Simulation summary

Crystal & Space group & Theory & Formation energy [eV per atom] \\
\hline
LaAgF4 & R-3m & GGA-PBEsol & -2.99 \\